Computed values

rVV10 predicts that orthorhombic Ge$_2$H$_6$O$_2$Se (space group Cmcm) has a direction-averaged hole mass m$_h$ (harmonic mean) of 2.142 m₀, a G$_{Hill}$ of 4.04 GPa, an aggregate Young's modulus Y (VRH) of 10.97 GPa and a Poisson's ratio from the Hill-averaged bulk and shear moduli of 0.356.
GAM predicts that tetragonal SrGeS$_2$ (space group P4/mmm) (remark: without LO-TO splitting) has a highest optical phonon frequency at Γ of 249 cm^-1.
LAK predicts that monoclinic Hf$_2$CN (space group C2/m) (at p = 4.5 GPa) has a near-Fermi-level density of states (DOS, window half-width ≈ 0.2 eV) of 0.203 states/eV per atom.
DFT-LDA gives cubic UIrSb (space group F$\bar{4}$3m) an E$_f$ of -0.26 eV atom⁻¹.
GGA-PBEsol predicts that trigonal CrMoSi$_2$C$_4$ (space group P3m1) has a computed bandgap of 0.00 eV.
PBEsol+DMFT predicts that tetragonal Zr$_4$MoN$_4$ (space group I4/m) (under biaxial strain of -1.5% in the (001) plane) has a computed bandgap of 0.00 eV.
PBEsol+SOC predicts that Cs2NaInCl6 (space group Fm-3m) (remark: doubtful) has a direction-averaged hole mass m$_h$ (harmonic mean) of 1.595 m₀.
GW (G0W0 from HSE06) predicts that tetragonal Li$_3$NbO$_8$ (space group I$\bar{4}$2m) has a computed bandgap of 6.21 eV.